{"formula": "isolated neutral Ti–Mn atom pair", "case": "lowest electronic state found, relative to the separate atoms", "xc": "scalar-relativistic MP2", "remark": "not checked against measurements; less sure, as one determinant describes the pair poorly", "V(r = 1.5 Å) [eV]": 2.877}
{"formula": "free pair of neutral chromium atoms", "case": "lowest electronic state found, relative to the separate atoms", "xc": "scalar-relativistic ωB97M-V", "remark": "not checked against measurements", "V(r = 0.2 Å) [eV]": 10714.0, "V(r = 0.25 Å) [eV]": 6566.2, "V(r = 0.3 Å) [eV]": 4198.7, "V(r = 0.35 Å) [eV]": 2814.6, "V(r = 0.4 Å) [eV]": 1976.6, "V(r = 0.45 Å) [eV]": 1441.2}
{"formula": "isolated neutral B–Re atom pair", "case": "lowest electronic state found, relative to the separate atoms", "xc": "scalar-relativistic Hartree-Fock", "remark": "not checked against measurements; lacks spin-orbit coupling, which matters here", "V(r = 0.7 Å) [eV]": 193.7, "V(r = 0.8 Å) [eV]": 115.2, "V(r = 0.9 Å) [eV]": 69.99, "V(r = 1 Å) [eV]": 42.23, "V(r = 1.1 Å) [eV]": 25.86, "V(r = 1.2 Å) [eV]": 15.59}
{"formula": "isolated neutral H–Sn atom pair", "case": "lowest electronic state found, relative to the separate atoms", "xc": "scalar-relativistic Hartree-Fock", "remark": "not checked against measurements", "V(r = 0.25 Å) [eV]": 661.9, "V(r = 0.3 Å) [eV]": 448.9, "V(r = 0.35 Å) [eV]": 311.1, "V(r = 0.4 Å) [eV]": 219.9, "V(r = 0.45 Å) [eV]": 158.9, "V(r = 0.5 Å) [eV]": 117.3}
{"formula": "isolated neutral H–Zn atom pair", "case": "lowest electronic state found, relative to the separate atoms", "xc": "scalar-relativistic PBE0", "remark": "not checked against measurements", "V(r = 0.25 Å) [eV]": 407.2, "V(r = 0.3 Å) [eV]": 261.9, "V(r = 0.35 Å) [eV]": 175.0, "V(r = 0.4 Å) [eV]": 121.2, "V(r = 0.45 Å) [eV]": 86.59, "V(r = 0.5 Å) [eV]": 63.57}
{"formula": "isolated neutral Sc–Mn atom pair", "case": "lowest electronic state found, relative to the separate atoms", "xc": "scalar-relativistic ωB97M-V", "remark": "not checked against measurements", "V(r = 1.8 Å) [eV]": 1.481, "V(r = 2 Å) [eV]": 1.083}
{"formula": "an isolated pair of neutral Na and W atoms", "case": "lowest electronic state found, relative to the separate atoms", "xc": "scalar-relativistic ωB97M-V", "remark": "not checked against measurements", "V(r = 0.25 Å) [eV]": 7763.5, "V(r = 0.3 Å) [eV]": 4952.8, "V(r = 0.35 Å) [eV]": 3290.7, "V(r = 0.4 Å) [eV]": 2279.6, "V(r = 0.45 Å) [eV]": 1628.5, "V(r = 0.5 Å) [eV]": 1184.0}
{"formula": "isolated neutral S–Se atom pair", "case": "lowest electronic state found, relative to the separate atoms", "xc": "scalar-relativistic Hartree-Fock", "remark": "not checked against measurements", "V(r = 0.2 Å) [eV]": 10208.5, "V(r = 0.25 Å) [eV]": 6299.1, "V(r = 0.3 Å) [eV]": 4079.0, "V(r = 0.35 Å) [eV]": 2777.9, "V(r = 0.4 Å) [eV]": 1981.9, "V(r = 0.45 Å) [eV]": 1466.8}
{"formula": "isolated neutral O–Pb atom pair", "case": "lowest electronic state found, relative to the separate atoms", "xc": "scalar-relativistic MP2", "remark": "not checked against measurements", "V(r = 0.35 Å) [eV]": 2798.2, "V(r = 0.4 Å) [eV]": 1964.8, "V(r = 0.45 Å) [eV]": 1419.1, "V(r = 0.5 Å) [eV]": 1042.8, "V(r = 0.6 Å) [eV]": 582.8, "V(r = 0.7 Å) [eV]": 339.9}
{"formula": "isolated neutral B–Cd atom pair", "case": "lowest electronic state found, relative to the separate atoms", "xc": "scalar-relativistic Hartree-Fock", "remark": "not checked against measurements", "V(r = 1.5 Å) [eV]": 6.242, "V(r = 1.6 Å) [eV]": 4.280, "V(r = 1.8 Å) [eV]": 1.983, "V(r = 2 Å) [eV]": 0.687, "V(r = 2.2 Å) [eV]": 0.174}
{"formula": "isolated neutral Mn–Zr atom pair", "case": "lowest electronic state found, relative to the separate atoms", "xc": "scalar-relativistic PBE0", "remark": "not checked against measurements", "V(r = 0.6 Å) [eV]": 922.5, "V(r = 0.7 Å) [eV]": 526.8, "V(r = 0.8 Å) [eV]": 293.0, "V(r = 0.9 Å) [eV]": 166.5, "V(r = 1 Å) [eV]": 96.53, "V(r = 1.1 Å) [eV]": 56.22}
{"formula": "isolated neutral C–Sn atom pair", "case": "lowest electronic state found, relative to the separate atoms", "xc": "scalar-relativistic PBE0", "remark": "not checked against measurements", "V(r = 0.45 Å) [eV]": 862.3, "V(r = 0.5 Å) [eV]": 643.3, "V(r = 0.6 Å) [eV]": 361.7, "V(r = 0.7 Å) [eV]": 209.4, "V(r = 0.8 Å) [eV]": 125.9, "V(r = 0.9 Å) [eV]": 78.00}
{"formula": "isolated neutral Cr–Te atom pair", "case": "lowest electronic state found, relative to the separate atoms", "xc": "scalar-relativistic PBE0", "remark": "not checked against measurements", "V(r = 2.2 Å) [eV]": -1.668}
{"formula": "an isolated pair of neutral Ne and Al atoms", "case": "lowest electronic state found, relative to the separate atoms", "xc": "scalar-relativistic Hartree-Fock", "remark": "not checked against measurements", "V(r = 1.5 Å) [eV]": 3.662, "V(r = 1.6 Å) [eV]": 2.681, "V(r = 1.8 Å) [eV]": 1.570, "V(r = 2 Å) [eV]": 0.975, "V(r = 2.2 Å) [eV]": 0.608, "V(r = 2.4 Å) [eV]": 0.373}
{"formula": "isolated neutral Mo–Cd atom pair", "case": "lowest electronic state found, relative to the separate atoms", "xc": "scalar-relativistic MP2", "remark": "not checked against measurements", "V(r = 1.5 Å) [eV]": 29.93, "V(r = 1.6 Å) [eV]": 20.81, "V(r = 1.8 Å) [eV]": 9.662, "V(r = 2 Å) [eV]": 4.194, "V(r = 2.2 Å) [eV]": 1.571, "V(r = 2.4 Å) [eV]": 0.370}
{"formula": "an isolated pair of neutral Li and Pd atoms", "case": "lowest electronic state found, relative to the separate atoms", "xc": "scalar-relativistic ωB97M-V", "remark": "not checked against measurements", "V(r = 0.1 Å) [eV]": 9310.0, "V(r = 0.125 Å) [eV]": 6410.6, "V(r = 0.15 Å) [eV]": 4644.2, "V(r = 0.2 Å) [eV]": 2734.0, "V(r = 0.25 Å) [eV]": 1772.9, "V(r = 0.3 Å) [eV]": 1193.9}
{"formula": "isolated neutral Sb–Hg atom pair", "case": "lowest electronic state found, relative to the separate atoms", "xc": "scalar-relativistic ωB97M-V", "remark": "not checked against measurements", "V(r = 1.5 Å) [eV]": 40.27, "V(r = 1.6 Å) [eV]": 26.41, "V(r = 1.8 Å) [eV]": 11.30, "V(r = 2 Å) [eV]": 4.728, "V(r = 2.2 Å) [eV]": 1.948, "V(r = 2.4 Å) [eV]": 0.878}
{"formula": "isolated neutral Al–P atom pair", "case": "lowest electronic state found, relative to the separate atoms", "xc": "scalar-relativistic LDA", "remark": "not checked against measurements", "V(r = 0.9 Å) [eV]": 73.65, "V(r = 1 Å) [eV]": 49.48, "V(r = 1.1 Å) [eV]": 33.58, "V(r = 1.2 Å) [eV]": 22.44, "V(r = 1.3 Å) [eV]": 14.33, "V(r = 1.4 Å) [eV]": 8.424}
{"formula": "an isolated pair of neutral Fe and Se atoms", "case": "lowest electronic state found, relative to the separate atoms", "xc": "scalar-relativistic MP2", "remark": "not checked against measurements", "V(r = 2 Å) [eV]": -2.108}
{"formula": "isolated neutral C–Lu atom pair", "case": "lowest electronic state found, relative to the separate atoms", "xc": "scalar-relativistic MP2", "remark": "not checked against measurements", "V(r = 0.6 Å) [eV]": 358.9, "V(r = 0.7 Å) [eV]": 205.7, "V(r = 0.8 Å) [eV]": 117.7, "V(r = 0.9 Å) [eV]": 67.10, "V(r = 1 Å) [eV]": 38.22, "V(r = 1.1 Å) [eV]": 21.66}
{"formula": "an isolated pair of neutral Li and Br atoms", "case": "lowest electronic state found, relative to the separate atoms", "xc": "scalar-relativistic LDA", "remark": "not checked against measurements", "V(r = 0.8 Å) [eV]": 57.09, "V(r = 0.9 Å) [eV]": 38.09, "V(r = 1 Å) [eV]": 25.70, "V(r = 1.1 Å) [eV]": 16.72, "V(r = 1.2 Å) [eV]": 10.06, "V(r = 1.3 Å) [eV]": 5.228}
{"formula": "isolated neutral Nb–Sb atom pair", "case": "lowest electronic state found, relative to the separate atoms", "xc": "scalar-relativistic PBE0", "remark": "not checked against measurements", "V(r = 0.35 Å) [eV]": 8264.2, "V(r = 0.4 Å) [eV]": 5666.3, "V(r = 0.45 Å) [eV]": 4051.6, "V(r = 0.5 Å) [eV]": 3005.9, "V(r = 0.6 Å) [eV]": 1734.0, "V(r = 0.7 Å) [eV]": 1014.6}
{"formula": "an isolated pair of neutral Sn and Tl atoms", "case": "lowest electronic state found, relative to the separate atoms", "xc": "scalar-relativistic ωB97M-V", "remark": "not checked against measurements; lacks spin-orbit coupling, which matters here", "V(r = 1.2 Å) [eV]": 145.8, "V(r = 1.3 Å) [eV]": 94.27, "V(r = 1.4 Å) [eV]": 61.17, "V(r = 1.5 Å) [eV]": 39.81, "V(r = 1.6 Å) [eV]": 25.88, "V(r = 1.8 Å) [eV]": 10.64}
{"formula": "isolated neutral Li–Al atom pair", "case": "lowest electronic state found, relative to the separate atoms", "xc": "scalar-relativistic MP2", "remark": "not checked against measurements", "V(r = 1.2 Å) [eV]": 8.697, "V(r = 1.3 Å) [eV]": 6.513, "V(r = 1.4 Å) [eV]": 4.856, "V(r = 1.5 Å) [eV]": 3.569, "V(r = 1.6 Å) [eV]": 2.568, "V(r = 1.8 Å) [eV]": 1.219}
{"formula": "isolated neutral F–In atom pair", "case": "lowest electronic state found, relative to the separate atoms", "xc": "scalar-relativistic MP2", "remark": "not checked against measurements", "V(r = 1.1 Å) [eV]": 42.22, "V(r = 1.2 Å) [eV]": 23.39, "V(r = 1.3 Å) [eV]": 11.45, "V(r = 1.4 Å) [eV]": 4.049, "V(r = 1.5 Å) [eV]": -0.448, "V(r = 1.6 Å) [eV]": -3.111}
{"formula": "an isolated pair of neutral Kr and Tl atoms", "case": "lowest electronic state found, relative to the separate atoms", "xc": "scalar-relativistic ωB97M-V", "remark": "not checked against measurements", "V(r = 0.35 Å) [eV]": 9957.1, "V(r = 0.4 Å) [eV]": 6880.6, "V(r = 0.45 Å) [eV]": 4850.0, "V(r = 0.5 Å) [eV]": 3454.3, "V(r = 0.6 Å) [eV]": 1869.2, "V(r = 0.7 Å) [eV]": 1095.9}
{"formula": "isolated neutral Ne–Ba atom pair", "case": "lowest electronic state found, relative to the separate atoms", "xc": "scalar-relativistic r²SCAN", "remark": "not checked against measurements; the basis may hold a barely bound electron too tightly", "V(r = 0.35 Å) [eV]": 2792.6}
{"formula": "an isolated pair of neutral O and Y atoms", "case": "lowest electronic state found, relative to the separate atoms", "xc": "scalar-relativistic LDA", "remark": "not checked against measurements", "V(r = 0.15 Å) [eV]": 10294.6, "V(r = 0.2 Å) [eV]": 6026.6, "V(r = 0.25 Å) [eV]": 3846.1, "V(r = 0.3 Å) [eV]": 2532.1, "V(r = 0.35 Å) [eV]": 1723.0, "V(r = 0.4 Å) [eV]": 1211.1}
{"formula": "isolated neutral C–Cu atom pair", "case": "lowest electronic state found, relative to the separate atoms", "xc": "scalar-relativistic Hartree-Fock", "remark": "not checked against measurements", "V(r = 0.9 Å) [eV]": 35.50, "V(r = 1 Å) [eV]": 21.91, "V(r = 1.1 Å) [eV]": 13.56, "V(r = 1.2 Å) [eV]": 8.253, "V(r = 1.3 Å) [eV]": 4.754, "V(r = 1.4 Å) [eV]": 2.409}
{"formula": "isolated neutral V–Co atom pair", "case": "lowest electronic state found, relative to the separate atoms", "xc": "scalar-relativistic LDA", "remark": "not checked against measurements", "V(r = 1.8 Å) [eV]": -4.533}
{"formula": "an isolated pair of neutral As and Pb atoms", "case": "lowest electronic state found, relative to the separate atoms", "xc": "scalar-relativistic LDA", "remark": "not checked against measurements", "V(r = 0.35 Å) [eV]": 9290.4, "V(r = 0.4 Å) [eV]": 6416.2, "V(r = 0.45 Å) [eV]": 4533.0, "V(r = 0.5 Å) [eV]": 3230.7, "V(r = 0.6 Å) [eV]": 1721.3, "V(r = 0.7 Å) [eV]": 991.4}
{"formula": "an isolated pair of neutral Nb and Ba atoms", "case": "lowest electronic state found, relative to the separate atoms", "xc": "scalar-relativistic LDA", "remark": "not checked against measurements", "V(r = 2.4 Å) [eV]": -1.882, "V(r = 2.6 Å) [eV]": -2.215}